Computed values

Task: estimate the r2SCAN result for perovskite PdLaO3.
Answer: density ρ 7.49 g/cm3, formation energy with respect to competing phases 41 meV/atom, E_coh per atom 5.46 eV/atom and density of states at the Fermi level 0.33 per eV per atom

Q: What does r2SCAN give for In3Rh2 (P-3m1)?
A: The density ρ is 9.54 g/cm3, the formation energy with respect to competing phases is 19 meV/atom, the E_coh per atom is 4.08 eV/atom and the density of states at the Fermi level is 0.64 per eV per atom.

Q: What does r²SCAN+U give for TiNiTeO6 (P312)?
A: The density ρ is 5.56 g/cm3 and the formation energy with respect to competing phases is 58 meV/atom.

Q: What does r2SCAN give for Fe3VSi2 (C2/m)?
A: The density ρ is 7.05 g/cm3, the formation energy with respect to competing phases is 11 meV/atom, the E_coh per atom is 5.00 eV/atom and the density of states at the Fermi level is 0.12 per eV per atom.

Task: estimate the r2SCAN result for MgAg2GeTe4 (I-42m).
Answer: density ρ 5.34 g/cm3, formation energy with respect to competing phases 15 meV/atom and E_coh per atom 2.87 eV/atom

Task: estimate the r²SCAN+rVV10 result for Sr2TeCl2 (P-3m1).
Answer: density ρ 3.93 g/cm3, formation energy with respect to competing phases 16 meV/atom and E_coh per atom 4.36 eV/atom

Q: What does r²SCAN+rVV10 give for La3Li4Sb4 (Immm)?
A: The density ρ is 5.53 g/cm3, the formation energy with respect to competing phases is 40 meV/atom, the E_coh per atom is 3.86 eV/atom and the density of states at the Fermi level is 0.30 per eV per atom.

Task: estimate the r2SCAN result for GdFe2Ge2 (I4/mmm).
Answer: density ρ 8.16 g/cm3, formation energy with respect to competing phases -24 meV/atom, E_coh per atom 4.67 eV/atom and density of states at the Fermi level 0.34 per eV per atom

Q: What does r²SCAN+U give for Ni5Na4O10 (P-1)?
A: The density ρ is 4.70 g/cm3 and the formation energy with respect to competing phases is 0 meV/atom.

Task: estimate the r2SCAN result for Cd2AgBS4 (Pmn21).
Answer: density ρ 4.75 g/cm3, formation energy with respect to competing phases 22 meV/atom and E_coh per atom 3.45 eV/atom

Q: What does r2SCAN give for Ga12Ru (Im-3m)?
A: The density ρ is 6.95 g/cm3, the formation energy with respect to competing phases is 69 meV/atom, the E_coh per atom is 3.16 eV/atom and the density of states at the Fermi level is 0.27 per eV per atom.

Task: estimate the r2SCAN result for Nb2Ca2O7 (P-1).
Answer: density ρ 3.92 g/cm3, formation energy with respect to competing phases 61 meV/atom and E_coh per atom 6.50 eV/atom
In experiments on Nb2Ca2O7 (phase not stated), the density is 4.496 g/cm³ (from XRD lattice parameters).